DFT results

With HSE06 on r2SCAN geometries, we obtain for the P-4m2 phase of GaAlAs2 in which selenium substitutes for 6.25% of the arsenic atoms (1.4×10²¹ dopants per cm³) (long-range-ordered alloy, regularly spaced neutral dopants, constrained to the pristine r2SCAN cell, no SO coupling) (remark: not checked against measurements) a conduction band energy at the Γ point with respect to the CBM in the pristine host of 0.049 eV, a Δ(E_Γ − E_c) of the Γ conduction valley on doping of -0.084 eV, a conduction valley energy at k = 0.94·M (from Γ) relative to the CBM in the undoped host of 0.254 eV and a doped-minus-undoped energy of the conduction valley at 0.94 of the way from Γ to M relative to the conduction band edge of 0.023 eV. Calculations on Zn-doped GaAlAs2 (P-4m2, 3.12% of Al sites substituted, 3.4×10²⁰ cm⁻³) (long-range-ordered alloy, regularly spaced neutral dopants, constrained to the pristine r2SCAN cell, no SO coupling) with TASK on r2SCAN geometries (remark: not checked against measurements) yield a conduction band energy at the Γ point with respect to the CBM in the pristine host of 0.161 eV, a Δ(E_Γ − E_c) of the Γ conduction valley on doping of -0.003 eV, a conduction valley energy at k = 0.94·M (from Γ) relative to the CBM in the undoped host of 0.354 eV and a doped-minus-undoped energy of the conduction valley at 0.94 of the way from Γ to M relative to the conduction band edge of 0.006 eV.